Calculated properties

## rhombohedral Ti2Ag5 (R-3m), at 3 GPa
r²SCAN results
relative change in volume ΔV/V0: -2.623 %

## hexagonal Fe2Si (P-62m), at 6 GPa
GGA-PBEsol results
relative change in volume ΔV/V0: -4.909 %